Crystal & Symmetry & System & Functional & Remark & log₁₀ D (D in m²/s) at 100 °C & log₁₀ D (D in m²/s) at 400 °C & log₁₀ D (D in m²/s) at 800 °C & Diffusion activation energy Q (from the slope of the Arrhenius plot at 400 °C) [eV] & log10 D0 (D0 in m²/s, T = 400 °C) \\
\hline
RuSi & Pm-3m, #221 & I(i) diffusion, stable configuration: substitutional I on the Si sublattice plus the ejected Si atom & r2SCAN+rVV10 + harmonic transition-state theory on rescaled r2SCAN geometries and vibrations & not checked against measurements; the small cell strains the interstitial, raising its energy; the small cell strains the saddle, raising its energy; one saddle of the network is mostly a move of host atoms, with an assumed prefactor; most of the impurity would be trapped at vacancies, so a measured diffusivity would be lower & -32.5 & -21.4 & -16.3 & 1.84 & -7.7 \\